Calculated properties

rhombohedral Ti$_{2}$Ru$_{3}$Ni (#166)
functional: PBEsol
energy of formation: -0.2 eV per atom

cubic BaMg$_{3}$O$_{4}$ (#221)
functional: HSE06
energy of formation: -2.0 eV per atom

rhombohedral AgKH$_{2}$ (#160)
functional: LDA
energy of formation: 0.2 eV per atom

orthorhombic In$_{2}$AlBSb$_{4}$ (#38)
functional: HSE06
remark: doubtful: it includes the strain energy of another functional's geometry
energy of formation: 0.1 eV per atom

cubic Ru$_{4}$ZrGe$_{3}$ (#229)
functional: HSE06
energy of formation: -0.6 eV per atom

In4PN3 (Cm)
functional: r2SCAN
energy of formation: 0.0 eV per atom

orthorhombic Ca$_{2}$CdO$_{3}$ (#71)
functional: SCAN+rVV10
energy of formation: -2.7 eV per atom

cubic MgHfF$_{6}$ (#225)
functional: HSE06
energy of formation: -3.9 eV per atom